Computed values

crystal; space group; functional; mean distance between the Sr site and its first-shell neighbors [Å]
Sr2HfSe4; P21/m; DFT-HSE06; 3.303
Sr2Cu2Cr2TeS5; Pm; DFT-r2SCAN; 3.233